Simulation summary

monoclinic LiVF₅ (#15), treated as non-magnetic
functional: PBEsol
remark: doubtful
a: 8.146 Å
b: 6.572 Å

monoclinic Pr₃Mn₉Ga₂Ge₃ (#6)
functional: PBE
a: 9.661 Å
b: 3.651 Å
unit-cell edge length c: 9.692 Å
angle between the a and c axes of the conventional cell: 119.7 °

orthorhombic Y₂CoOsO₇ (#74)
functional: PBE+U
a: 7.123 Å
b: 7.280 Å
unit-cell edge length c: 10.24 Å

PbCdS2 (R-3m)
functional: PBEsol
a: 3.992 Å
unit-cell edge length c: 19.51 Å
ρ_calc: 7.098 g/cm3
mean nearest-neighbour (NN) spacing: 2.773 Å

PdNiSi (P-62m), +1.5% uniaxial strain along [0001]
functional: PBEsol
a: 6.053 Å
unit-cell edge length c: 3.496 Å
ρ_calc: 8.676 g/cm3
mean nearest-neighbour (NN) spacing: 2.347 Å
min. Pd–1NN distance: 2.431 Å
maximum first-shell bond length around palladium: 2.754 Å

orthorhombic ScPb₂TaO₆ (#38)
functional: PBEsol
a: 8.086 Å
b: 5.762 Å
unit-cell edge length c: 5.839 Å
ρ_calc: 8.989 g/cm3
mean nearest-neighbour (NN) spacing: 2.040 Å
min. Ta–1NN distance: 1.892 Å

LaYTe6 (Amm2), -1% biaxial strain in the (001) plane
functional: PBE+D3(BJ)
a: 4.286 Å
b: 4.284 Å
unit-cell edge length c: 25.81 Å
ρ_calc: 6.961 g/cm3
mean nearest-neighbour (NN) spacing: 3.106 Å
min. Te–1NN distance: 3.030 Å

tetragonal KGdIr₂Se₆ (#123), +1.2% (001) biaxial strain
functional: PBE
a: 4.882 Å
unit-cell edge length c: 10.17 Å
ρ_calc: 7.223 g/cm3
mean nearest-neighbour (NN) spacing: 2.664 Å
min. Se–1NN distance: 2.367 Å
maximum first-shell bond length around selenium: 3.452 Å